First-principles data

compound & space group & functional & volume [Å³/atom] \\
\hline
GeSb2Se4 & I-4m2 & PET-OMat-S (machine-learned potential) & 26.8 \\